tetragonal GaNb5Si2 [I4/mcm] by r²SCAN => occupation n_3p per Si atom 2.8, barycentre of the filled part of the Si 3p band referenced to the Fermi energy -3.28 eV
monoclinic TaAlCd2O6 [P21/c] by r²SCAN => enthalpy of formation -2.4 eV atom⁻¹
monoclinic RbTh2P3O12 [C2/c] by r²SCAN + spin-orbit coupling => VB spin splitting 0.00 meV, spin-splitting coefficient αVB 0.00 eV Å, conduction-band spin splitting Δc 0.00 meV, coefficient α of the linear-in-k spin splitting in the conduction band 0.00 eV Å
CuGeON [Pmc21] by r²SCAN => electric field gradient Vzz at N -4.39 ×10²¹ V/m², EFG asymmetry (N) 0.62, N quadrupolar coupling magnitude 2.17 MHz, position of the highest-frequency peak in the nitrogen NQR spectrum 1.96 MHz
orthorhombic Ce2LaLiN4 [Cmcm] by r²SCAN => occupation n_4f per Ce atom 0.9, VBM-referenced center of mass of the occupied Ce 4f partial DOS -0.92 eV, occupation n_2p per N atom 3.9, VBM-referenced center of mass of the occupied N 2p partial DOS -1.50 eV
orthorhombic CdHgSe2 [Pmn21] by r²SCAN+rVV10 => bulk modulus 54 GPa
orthorhombic Sn4PtPdLa2 [Amm2] by r²SCAN => electric field gradient Vzz at Pd 0.97 ×10²¹ V/m², EFG asymmetry (Pd) 0.40, Pd quadrupolar coupling magnitude 15.5 MHz, position of the highest-frequency peak in the palladium NQR spectrum 4.50 MHz
hexagonal VNbAu2S4 [P-6m2] by r²SCAN => shear modulus μ 48.7 GPa, Young's modulus E 125 GPa, ν 0.29, density 7.63 g/cm^3, bulk modulus −V(∂P/∂V) 83.2 GPa, universal elastic anisotropy index 2.2
monoclinic Ga2NiCl8 [C2/c] by r²SCAN+U+rVV10 => hole effective mass mh* at 14° from the (001) normal 6.9 m_0, mh* along b 9.8 m_0, hole effective mass at 14 degrees from the crystallographic a direction 15 m_0
orthorhombic Ga3Ni2Ba [Cmcm] by r²SCAN => bulk modulus 91 GPa
orthorhombic AgGdRaTe3 [Cmcm] by r²SCAN+rVV10 => mh* along a 0.27 m_0, mh* (∥ c) 0.77 m_0, mh* along b 0.86 m_0
monoclinic HfPu2K3Se6 [C2/m] by r²SCAN+rVV10 => net spin moment 0.9 μB per atom
tetragonal Co2TaY [P4/mmm] by r²SCAN => real part of the dielectric function at 633 nm 9.7, imaginary part of the dielectric constant at a wavelength of 633 nm 23
rhombohedral Al4Pt2Rh [R-3m] by r²SCAN => total DOS at the Fermi energy calculated with SOC 0.13 per eV per atom, atomization energy per atom with SOC 5.38 eV atom⁻¹
tetragonal PdCo2Y3 [P4/mmm] by r²SCAN => Co atomic magnetic moment μ(Co) 1.44 μ_B
triclinic C12H8Cl6O2 [P-1] by r²SCAN+rVV10 => effective mass of electrons 12.00 m_0